Simulation summary

| Formula | Symmetry | Method | G [GPa] | Tensile modulus [GPa] |
|---|---|---|---|---|
| Bi4Nb20O13 | P4/mmm | r2SCAN meta-GGA | 69 | 183 |
| orthorhombic Be1 Se1 Te2 Zn2 | Cmc2₁, orthorhombic | r2SCAN+rVV10 | 32 | 81 |
| monoclinic C5 Ti4 Zr1 | C2/m, monoclinic | r2SCAN meta-GGA | 181 | 438 |
| monoclinic Ba1 La1 Nb1 O6 V1 | C2/m, monoclinic | r2SCAN meta-GGA | 76 | 197 |
| tetragonal Ga1 Hf1 Nb1 O6 | I-4, tetragonal | r2SCAN meta-GGA | 95 | 248 |
| hexagonal Ba1 La4 O13 Si3 | P6₃, hexagonal | r2SCAN meta-GGA | 54 | 140 |
| LiBO2 | I-42d | r2SCAN meta-GGA | 121 | 293 |
| trigonal Ga1 Ge1 P1 | P3m1, trigonal | r2SCAN meta-GGA | 57 | 138 |
| cubic Bi3 Sn1 | Im-3m, cubic | r2SCAN+rVV10 | 24 | 62 |
| cubic Ag6 Cu2 Si2 Zn3 | I-43m, cubic | r2SCAN meta-GGA | 39 | 105 |
| monoclinic Ba2 Cu3 Na1 S5 | C2/m, monoclinic | r2SCAN meta-GGA | 25 | 64 |
| cubic calcium indium oxide | Fd-3m, cubic | r2SCAN meta-GGA | 41 | 112 |